YSc₄Sb₅ in Immm, orthorhombic was studied in r2SCAN+rVV10, where its absorption of a small sphere in water (400 to 700 nm) equals 13 μm²/μm³ and its absorption of a small sphere in water (700 to 1350 nm) equals 4.4 μm²/μm³.

CaW₂Si₂C in P4/mmm, tetragonal was studied in r²SCAN, where its absorption of a small sphere in water (400 to 700 nm) equals 14 μm²/μm³ and its absorption of a small sphere in water (700 to 1350 nm) equals 4.7 μm²/μm³.

Within r²SCAN, CaIrAl₄ in Pmma, orthorhombic is found to have an absorption of a small sphere in water (400 to 700 nm) of 10 μm²/μm³ and an absorption of a small sphere in water (700 to 1350 nm) of 5.5 μm²/μm³.

Within r²SCAN, Ca₂AuGa₇ in P4̄m2, tetragonal is found to have an absorption of a small sphere in water (400 to 700 nm) of 11 μm²/μm³ and an absorption of a small sphere in water (700 to 1350 nm) of 5.1 μm²/μm³.

Y₂Pd₂Cu₃ in C2/m, monoclinic was studied in r²SCAN, where its absorption of a small sphere in water (400 to 700 nm) equals 22 μm²/μm³ and its absorption of a small sphere in water (700 to 1350 nm) equals 4.6 μm²/μm³.

Within r²SCAN, HfNi2Pt in P4/mmm is found to have an absorption of a small sphere in water (400 to 700 nm) of 7.5 μm²/μm³ and an absorption of a small sphere in water (700 to 1350 nm) of 1.6 μm²/μm³.

Within r²SCAN, NbMn₃Rh₄ in P4/mmm, tetragonal is found to have an absorption of a small sphere in water (400 to 700 nm) of 11 μm²/μm³ and an absorption of a small sphere in water (700 to 1350 nm) of 3.0 μm²/μm³.

ZrRuGa in P6̄2m, hexagonal was studied in r²SCAN, where its absorption of a small sphere in water (400 to 700 nm) equals 9.8 μm²/μm³ and its absorption of a small sphere in water (700 to 1350 nm) equals 5.7 μm²/μm³.

Within r²SCAN, HfNbP in Pnma, orthorhombic is found to have an absorption of a small sphere in water (400 to 700 nm) of 13 μm²/μm³ and an absorption of a small sphere in water (700 to 1350 nm) of 4.7 μm²/μm³.

Within r²SCAN, Ta5Rh in Cmmm is found to have an absorption of a small sphere in water (400 to 700 nm) of 13 μm²/μm³ and an absorption of a small sphere in water (700 to 1350 nm) of 3.4 μm²/μm³.

Within r²SCAN, Ba3Ir2Sn4 in C2/m is found to have an absorption of a small sphere in water (400 to 700 nm) of 17 μm²/μm³ and an absorption of a small sphere in water (700 to 1350 nm) of 6.8 μm²/μm³.

Ca₂AgN in R3m, rhombohedral was studied in r²SCAN, where its absorption of a small sphere in water (400 to 700 nm) equals 28 μm²/μm³ and its absorption of a small sphere in water (700 to 1350 nm) equals 6.4 μm²/μm³.

Within r²SCAN, ZrAsP in Pnma, orthorhombic is found to have an absorption of a small sphere in water (400 to 700 nm) of 7.3 μm²/μm³ and an absorption of a small sphere in water (700 to 1350 nm) of 3.5 μm²/μm³.

Within r²SCAN, MgMnNi₄ in F4̄3m, cubic is found to have an absorption of a small sphere in water (400 to 700 nm) of 19 μm²/μm³ and an absorption of a small sphere in water (700 to 1350 nm) of 4.2 μm²/μm³.

Within r²SCAN, AgZnGa in C2/m, monoclinic is found to have an absorption of a small sphere in water (400 to 700 nm) of 12 μm²/μm³ and an absorption of a small sphere in water (700 to 1350 nm) of 2.4 μm²/μm³.

ScZr₃Rh₄ in Pmmm, orthorhombic was studied in r²SCAN, where its absorption of a small sphere in water (400 to 700 nm) equals 18 μm²/μm³ and its absorption of a small sphere in water (700 to 1350 nm) equals 6.6 μm²/μm³.

Within r²SCAN, Ti₈Ga₄C₃N in P3̄m1, trigonal is found to have an absorption of a small sphere in water (400 to 700 nm) of 14 μm²/μm³ and an absorption of a small sphere in water (700 to 1350 nm) of 5.1 μm²/μm³.

LaAuIn in Pnma, orthorhombic was studied in r²SCAN, where its absorption of a small sphere in water (400 to 700 nm) equals 20 μm²/μm³ and its absorption of a small sphere in water (700 to 1350 nm) equals 6.1 μm²/μm³.

KLiLaTe₄ in P4/nmm, tetragonal was studied in r2SCAN+rVV10, where its absorption of a small sphere in water (400 to 700 nm) equals 28 μm²/μm³ and its absorption of a small sphere in water (700 to 1350 nm) equals 5.5 μm²/μm³.

Zr₄Co₃Ga₁₆ in P4/mmm, tetragonal was studied in r²SCAN, where its absorption of a small sphere in water (400 to 700 nm) equals 11 μm²/μm³ and its absorption of a small sphere in water (700 to 1350 nm) equals 4.1 μm²/μm³.

Ag3SnTe4 in I-42m was studied in r2SCAN+rVV10, where its absorption of a small sphere in water (400 to 700 nm) equals 11 μm²/μm³ and its absorption of a small sphere in water (700 to 1350 nm) equals 11 μm²/μm³.

CePd₂Zn₃ in P6/mmm, hexagonal was studied in r²SCAN, where its absorption of a small sphere in water (400 to 700 nm) equals 26 μm²/μm³ and its absorption of a small sphere in water (700 to 1350 nm) equals 5.0 μm²/μm³.

Within r²SCAN, La₂HfRh₃As₄ in P4̄m2, tetragonal is found to have an absorption of a small sphere in water (400 to 700 nm) of 14 μm²/μm³ and an absorption of a small sphere in water (700 to 1350 nm) of 6.3 μm²/μm³.

AcPt3Zn2 in P6/mmm was studied in r²SCAN, where its absorption of a small sphere in water (400 to 700 nm) equals 18 μm²/μm³ and its absorption of a small sphere in water (700 to 1350 nm) equals 4.3 μm²/μm³.